First-principles data

formula, space group, system, theory, remark, surface energy [J/m2]
Ba3Er4O9, R32, (10-17) surface, DFT (r2SCAN), -, 1.08
(0 0 1) CdSnAsP surface, #24, -, DFT (r2SCAN), -, 0.63
(1 1 0) ZrSb surface, #198, -, DFT (r2SCAN), -, 1.18
Cs2Te (cesium telluride), #62, (1 1 0) surface plane, DFT (r2SCAN), perhaps lowered by a distortion, 0.19
AgAlO2 (silver aluminate), #33, (2 1 0) surface plane, DFT (r2SCAN), may be polar, 1.32
(01-13) MgHgSeS surface, #156, -, r²SCAN+rVV10, may be polar, 0.61
(3 3 1) Tl2Pt2O7 pyrochlore surface, -, -, DFT (r2SCAN), may be polar, 1.67
(0 1 7) Na3Cd4 surface, #71, -, r²SCAN+rVV10, -, 0.49
(10-14) Pb4SnTe5 surface, #166, -, r²SCAN+rVV10, -, 0.41
ThNBr, P4/nmm, (001) surface, DFT (r2SCAN), -, 0.06
(01-12) CaAu8Bi3 surface, #160, -, r²SCAN+rVV10, -, 0.99
ThRe2Al10, Cmcm, (110) surface, DFT (r2SCAN), -, 1.65
(0 1 2) Tm2Hg surface, #62, -, r²SCAN+rVV10, -, 1.52
ZnSiAsP, I212121, (011) surface, DFT (r2SCAN), -, 0.92
(1 1 0) ZnIn2GeN4 surface, #121, -, r²SCAN+rVV10, -, 1.88
(1 1 0) Ba5Bi3O surface, #69, -, DFT (r2SCAN), -, 0.45
(1 0 0) Ti7TaC8 surface, #225, -, DFT (r2SCAN), -, 1.75
(1 0 3) ThCr2Si2-type SrPd2Sb2 surface, #139, -, DFT (r2SCAN), -, 0.53
NbI2Br2, Immm, (013) surface, r²SCAN+rVV10, -, 0.16
Sc3RuC4, Immm, (100) surface, DFT (r2SCAN), -, 2.26
N2O (nitrous oxide), #62, (1 0 2) surface plane, r²SCAN+rVV10, -, 0.13
(2 1 1) ScAgAl2 surface, #62, -, DFT (r2SCAN), -, 1.28
(0 3 1) Nd2Pt8Si surface, #38, -, DFT (r2SCAN), -, 1.72
Ba2BiInS5, Cmc21, (112) surface, DFT (r2SCAN), -, 0.56